Ge4Sn (space group R3m); r²SCAN; crystallographic density D$_{x}$ 5.381 g/cm³; mean distance to the closest neighbouring atom 2.495 Å; length of lattice vector a 4.149 Å; c lattice constant 50.83 Å; average distance from the Sn site to its 4 nearest neighbors 2.602 Å
PdMo$_{8}$ (space group I4/mmm); PBEsol; crystallographic density D$_{x}$ 10.51 g/cm³; mean distance to the closest neighbouring atom 2.668 Å; length of lattice vector a 9.361 Å; c lattice constant 3.151 Å; Mo-site bond distance averaged over the first neighbor shell 2.818 Å